NiCo2In3 (P4/mmm) by hybrid DFT (HSE06) → net spin moment 0.60 μB per atom
LiHfIrSn (F-43m) by DFT (LDA) → directionally averaged hole effective mass (harmonic mean) 0.627 m0, polycrystalline shear modulus in the Voigt-Reuss-Hill approximation 88.41 GPa, polycrystalline Young's modulus (Hill) 227.7 GPa, elastic tensor component C11 251.6 GPa, elastic tensor component C12 142.3 GPa